DFT (PBEsol) predicts that MoRu6(001) in C2/m (11.9 Å thick) has an average DOS within approximately ±0.2 eV of the Fermi level of 1.163 states/eV per atom.
HSE06 hybrid DFT gives CuInGa3(100) in P2_1/m (11.9 Å thick) an average DOS within approximately ±0.2 eV of the Fermi level of 0.282 states/eV per atom.
HSE12s+SOC predicts that V2MoPd(110) in P4/mmm (8.7 Å thick) has an average DOS within approximately ±0.2 eV of the Fermi level of 0.635 states/eV per atom.
DFT (PBEsol) predicts that the (110) surface of Nb5Mo4Ru in P4/mmm (9.0 Å film) has an average DOS within approximately ±0.2 eV of the Fermi level of 0.840 states/eV per atom.
HSE06 hybrid DFT gives Pd2Au8Al(100) in C2/m (20.7 Å thick) an average DOS within approximately ±0.2 eV of the Fermi level of 0.300 states/eV per atom.
vdW-DF2 gives CaZnIn in P-62m an average DOS within approximately ±0.2 eV of the Fermi level of 0.634 states/eV per atom.
DFT-LDA gives ScCoGe(10-10) in P-62m (16.5 Å thick) an average DOS within approximately ±0.2 eV of the Fermi level of 0.773 states/eV per atom.
HSE06 hybrid DFT gives a (110) surface slab of Sn3AsTe2 (ca. 12 Å thick, in the ordered crystal's own setting, outermost Sn sites occupied by Pb) (remark: doubtful) an average DOS within approximately ±0.2 eV of the Fermi level of 0.345 states/eV per atom.
N12 gives Y3RhGa3Sn2(10-10) in P-62m (18.6 Å thick) an average DOS within approximately ±0.2 eV of the Fermi level of 0.389 states/eV per atom.
rMS-RPBEl gives the (11-20) surface of LaIrNi2 in R3m (6.3 Å film) an average DOS within approximately ±0.2 eV of the Fermi level of 0.933 states/eV per atom.
rev-vdW-DF2 predicts that the (110) surface of Mg4ZnSn3 in P4/mmm (4.5 Å film) (remark: doubtful) has an average DOS within approximately ±0.2 eV of the Fermi level of 0.435 states/eV per atom.
DFT (PBEsol) predicts that AuIn2SnBi in P3m1 has an average DOS within approximately ±0.2 eV of the Fermi level of 0.467 states/eV per atom.
HSE06 hybrid DFT predicts that HfTi2C2 in R-3m has an average DOS within approximately ±0.2 eV of the Fermi level of 0.446 states/eV per atom.
mTASK gives FePtNi2 in I-4m2 an average DOS within approximately ±0.2 eV of the Fermi level of 0.756 states/eV per atom, an average Fermi velocity of 3.047 10⁵ m/s, a spin polarization near the Fermi level of -70.46 % and a maximum spin magnetic moment on a single atom of 3.450 μ_B.
r2SCAN meta-GGA gives LaCo2Ga5(100) in Immm (6.0 Å thick) an average DOS within approximately ±0.2 eV of the Fermi level of 0.806 states/eV per atom.
HSE06 hybrid DFT gives Sr2IrO3(100) in Immm (3.6 Å thick) an average DOS within approximately ±0.2 eV of the Fermi level of 0.446 states/eV per atom.
MVS predicts that CsCl-type NpTe has an average DOS within approximately ±0.2 eV of the Fermi level of 0.323 states/eV per atom, an average Fermi velocity of 6.975 10⁵ m/s, a spin polarization near the Fermi level of -11.52 % and a maximum spin magnetic moment on a single atom of 4.251 μ_B.
HSE06 hybrid DFT gives the (110) surface of MoNi2Zn in P4/mmm (5.6 Å film) (remark: doubtful) an average DOS within approximately ±0.2 eV of the Fermi level of 0.655 states/eV per atom.
vdW-DF3-opt1 gives YPdGa2(010) in Cmcm (15.0 Å thick) an average DOS within approximately ±0.2 eV of the Fermi level of 0.508 states/eV per atom.
HSE06 hybrid DFT predicts that NiO2F in C222_1 (remark: doubtful: a missing or small moment may come from starting with too little spin, or none) has an average DOS within approximately ±0.2 eV of the Fermi level of 0.328 states/eV per atom.
HSE06 hybrid DFT predicts that Y5RhPd4(110) in P4/mmm (9.8 Å thick) has an average DOS within approximately ±0.2 eV of the Fermi level of 0.497 states/eV per atom.
r2SCAN+D3(BJ)-ATM gives the (101) surface of V5W4Ru in P4/mmm (8.9 Å film) an average DOS within approximately ±0.2 eV of the Fermi level of 0.898 states/eV per atom.
DFT (PBEsol) predicts that VGaO2 in R-3m has an average DOS within approximately ±0.2 eV of the Fermi level of 0.632 states/eV per atom and an average Fermi velocity of 3.031 10⁵ m/s.
r2SCAN meta-GGA predicts that the (101) surface of La2Ni2Ag in P4/mbm (8.5 Å film) (remark: doubtful) has an average DOS within approximately ±0.2 eV of the Fermi level of 0.868 states/eV per atom.